crystal	symmetry	method	remark	formation energy from the elements [eV per atom]
Y$_2$Ga$_4$ScAlN$_8$	Amm2, orthorhombic	N12	doubtful: it includes the strain energy of another functional's geometry	-0.7
MgRh$_2$Si	Fm$\bar{3}$m, cubic	DFT-r2SCAN	-	-0.8
Cu$_2$Nb$_8$O$_{21}$	C2/m, monoclinic	DFT-HSE06	-	-2.5
Pt2NiCuAl6	P3m1	DFT-HSE06	doubtful: it includes the strain energy of another functional's geometry	-0.8
Sr$_5$Ga$_2$	C2/c, monoclinic	DFT (LDA)	doubtful: it includes the strain energy of another functional's geometry	-0.3
SiGe$_2$	C222$_1$, orthorhombic	DFT-PBEsol	-	0.1
NbReS$_4$	P$\bar{1}$, triclinic	PET-OMAD-S (machine-learned potential)	doubtful: it includes the strain energy of another functional's geometry	-0.8
Zn$_3$TlInSe$_6$	R3, rhombohedral	AM05	doubtful: it includes the strain energy of another functional's geometry	-0.5